Simulation summary

formula & symmetry & system & functional & result \\
\hline
cobalt monoaluminide & Pm-3m & C atoms randomly occupying interstitial sites, 2.8 per 100 lattice sites, begun with parallel moments & PBEsol & RMS atomic displacement from lattice sites 0.09 Å; largest principal strain against the equal-volume perfect lattice in any cell, good to 2 points 0.8 %; mean number of aluminum neighbours around an interstitial 4; mean number of cobalt neighbours around an interstitial 2 \\
rhodium aluminide & Pm-3m & randomly distributed Ti_Al substitutional defects, 2.8 per 100 lattice sites, or 6% of the Al sites & PBEsol & RMS atomic displacement from lattice sites 0.01 Å; largest principal strain against the equal-volume perfect lattice in any cell, good to 2 points 0.1 % \\
Mo & Im-3m & randomly placed V atoms on Mo sites, 25.0 per 100 lattice sites & PBEsol & RMS atomic displacement from lattice sites 0.03 Å; largest principal strain against the equal-volume perfect lattice in any cell, good to 2 points 0.1 % \\
Zr3Al & Pm-3m & antisite disorder, long-range order parameter 0.74, where 1 is ordered and 0 random & PBEsol & RMS atomic displacement from lattice sites 0.10 Å; largest principal strain against the equal-volume perfect lattice in any cell, good to 2 points 0.6 % \\
dicobalt silicide & Pnma & randomly located silicon vacancy defects (V_Si), 3.1 per 100 lattice sites, or 9% of the Si sites, begun with parallel moments & PBEsol & RMS atomic displacement from lattice sites 0.07 Å; largest principal strain against the equal-volume perfect lattice in any cell, good to 2 points 0.7 % \\
vanadium trialuminide & I4/mmm & disorder due to antisite defects, D022 structure, long-range order parameter 0.75, where 1 is ordered and 0 random, begun with parallel moments & PBEsol & RMS atomic displacement from lattice sites 0.08 Å; largest principal strain against the equal-volume perfect lattice in any cell, good to 2 points 2.5 % \\
elemental ruthenium & P6$_3$/mmc & randomly distributed S_Ru substitutional defects, 6.2 per 100 lattice sites & PBEsol & RMS atomic displacement from lattice sites 0.13 Å; largest principal strain against the equal-volume perfect lattice in any cell, good to 2 points 0.2 % \\
TiN & Fm-3m & randomly placed Ta atoms on Ti sites, 12.0 per 100 lattice sites, or 24% of the Ti sites & PBEsol & RMS atomic displacement from lattice sites 0.03 Å; largest principal strain against the equal-volume perfect lattice in any cell, good to 2 points 0.2 % \\